Computed values

Crystal & Space group & Case & Method & Remark & Result \\
\hline
CaY2Zn2 & P4/mbm & (100) surface, 12.3 Å film & DFT-LDA & - & work function 3.51 eV \\
TaV$_2$Ru & #216 & (110) facet, 6.5 Å slab & DFT (r2SCAN) & - & surface energy 2.95 J/m² \\
BaSrFe4Se8 & P4/m & - & LAK & not the ground state; doubtful: it includes the strain energy of another functional's geometry & formation energy -0.74 eV per atom \\
MoCoNiSi$_3$ & #6 & - & SCAN+rVV10 & doubtful: it includes the strain energy of another functional's geometry & energy of mixing from MoNi2Si3 and MoCo2Si3 in the R3m structure 28.18 meV/atom \\
BaPdAlSi2(100) surface & I-4m2, No. 119 & 8.6 Å film & hybrid DFT (HSE06) & - & density of states within about 0.2 eV of the Fermi level 0.290 states/eV per atom \\
MgInVO$_4$ & #74 & cadmium-on-indium substitution, sublattice concentration 1/4 & PBEsol+SOC & - & density of states within about 0.4 eV of the Fermi level 0.428 states/eV per atom; net spin moment of the cell 6.999 μB; largest spin moment on one atom 1.611 μB; largest orbital moment on one atom, in size 0.057 μB \\
Ti$_3$MoAl$_2$ & #164 & - & r2SCAN+rVV10 & - & volume 15.8 Å³ per atom \\
MgGeO$_3$ (magnesium metagermanate) & #11 & free-standing 2D crystal, 1 monolayer & PBEsol+D3(BJ) & doubtful: it includes the strain energy of another functional's geometry & formation energy -2.09 eV per atom \\
Al$_3$GaTe$_{10}$ & #8 & - & evGW0@r2SCAN & - & computed band gap 1.53 eV \\
B$_8$P$_2$As$_2$BiSb$_3$ & #6 & - & DFT (r2SCAN) & - & hole mass (harmonic mean over directions) 0.230 m_e; energy of mixing from B4PAsSb2 and B4PAsBi2 in the R3m structure 1.294 meV/atom \\
Ba$_3$P$_2$O$_8$ & #166 & silicon-on-phosphorus substitution, sublattice concentration 1/8 & DFT (r2SCAN) & - & net spin moment of the cell 1 μB; largest spin moment on one atom 0.300 μB \\
VIrAl$_2$ & #225 & - & MACE-MPA-0 (machine-learned potential) & - & formation energy -0.55 eV per atom \\